{"compound": "Cd₄SSe₂Te", "space_group": "I-42m, #121", "method": "HSE06", "effective mass of electrons [mₑ]": 0.12}
{"compound": "SnO", "space_group": "Pca2₁, #29", "system": "under uniaxial strain of +3% in the [100] direction, other dimensions fixed", "method": "r2SCAN+rVV10", "remark": "doubtful", "effective mass of electrons [mₑ]": 0.54}
{"compound": "TeAsBr", "space_group": "P3m1, #156", "method": "PBEsol+D3(BJ)", "effective mass of electrons [mₑ]": 0.25}
{"compound": "C₂N₂S₂Se", "space_group": "Pnma, #62", "system": "under an applied pressure of 1 GPa", "method": "r2SCAN+D4+SOC", "effective mass of electrons [mₑ]": 0.74}
{"compound": "AlBN₂", "space_group": "Aem2, #39", "method": "LDA", "effective mass of electrons [mₑ]": 0.53}
{"compound": "CdMnSe2", "space_group": "Cm", "method": "PBEsol", "effective mass of electrons [mₑ]": 0.15}
{"compound": "CaSnSeO₆", "space_group": "P312, #149", "method": "TASK", "effective mass of electrons [mₑ]": 0.67}
{"compound": "SrCa₂MoN₄", "space_group": "Pmn2₁, #31", "system": "under an applied pressure of 2 GPa", "method": "r2SCAN", "effective mass of electrons [mₑ]": 0.90}
{"compound": "C4H7BrINSe2", "space_group": "Cc", "method": "PBEsol", "effective mass of electrons [mₑ]": 5.15}
{"compound": "Pt₂ZrTeSe₅", "space_group": "Cm, #8", "method": "HSE06", "remark": "doubtful: it relaxed to a cell whose proportions differ from the given one's by over 8%", "effective mass of electrons [mₑ]": 0.52}
{"compound": "CFN", "space_group": "I4mm, #107", "method": "r2SCAN+D3(BJ)", "effective mass of electrons [mₑ]": 0.77}
{"compound": "ZnIn₄P₄Se", "space_group": "R3m, #160", "system": "(0001) plane strained biaxially by +2.4%, remaining dimensions unchanged", "method": "PBEsol", "effective mass of electrons [mₑ]": 0.03}